Formula, Space group, Case, Theory, Remark, Result
Sc2O2ClBr, #25, -, LDA, doubtful, hole effective mass m_h* harmonically averaged over directions 1.681 mₑ
SrMg4Zn, #51, "neutral Sr on the Mg site (Sr_Mg) (next to 8 Mg, 2 Sr and 2 Zn), 24-atom cell, μ_i = μ_i(pure element)", PBEsol, -, defect formation energy 0.6 eV
GaAl3P2As2, #160, "neutral P on the Al site (P_Al) (next to 3 As and 1 P), supercell of 32 atoms", r2SCAN+D3(BJ), doubtful, calculated largest spacing between adjacent energy levels near the Fermi level 0.309 eV
Ce3AlC, #166, "Pb substitutional on Al (Pb_Al), 1 out of 7", PET-OMat-S (machine-learned potential), -, substitution energy -0.8 eV
Ru2O5 (100), #12, d_slab = 7.7 Å, r2SCAN+SOC, -, DOS within ~0.2 eV of E_F 0.567 states/eV per atom
alpha-cristobalite GeO2, -, "Sb substitutional on Ge (Sb_Ge), 1 out of 8", HSE06, doubtful: it includes the strain energy of another functional's geometry, substitution energy 2.7 eV
IrRh2Pt, P4/mmm, "(110) surface, 9.6 Å film", LDA, -, DOS within ~0.2 eV of E_F 1.438 states/eV per atom
CoSe, -, two-dimensional crystal, SOGGA, -, E_vac − E_F 4.3 eV
InGeTe3, #148, "two-dimensional crystal, 1-layer", HSEsol, -, electron affinity 4.2 eV
AgCuNiSn (010), #40, d_slab = 4.5 Å, r2SCAN+rVV10, -, DOS within ~0.2 eV of E_F 0.458 states/eV per atom
NbNiB2, Pnma, "(001) surface, 8.1 Å film", HSE12, doubtful: it includes the strain energy of another functional's geometry, surface energy per unit area 3.3 J/m²
Sn2SbSe4, Fdd2, "(100) surface, 3.5 Å film", r2SCAN, doubtful, E_vac − E_F 5.3 eV
α-B (10-11), -, d_slab = 12.0 Å, r2SCAN, -, surface energy per unit area 2.5 J/m²
GaAlPSb (010), #8, d_slab = 8.2 Å, PBEsol, -, calculated minimum direct energy gap 1.139 eV
KYIn2Cl6, #146, "Ti substitutional on Y (Ti_Y), 1 out of 4", LDA, -, calculated largest spacing between adjacent energy levels near the Fermi level 1.981 eV; calculated ε(lowest unoccupied) − ε(highest occupied) 0.000 eV
AuTlSb, #33, "Ag substitutional on Tl (Ag_Tl) (site 2 of 2), 1 out of 8", vdW-DF2, -, DOS within ~0.4 eV of E_F 0.409 states/eV per atom